Simulation summary

When orthorhombic CoLa2O4 [Cmce] is calculated with r²SCAN+U, the hole mass (along a) is 0.97 m_e and the hole mass (along c) is 4.2 m_e.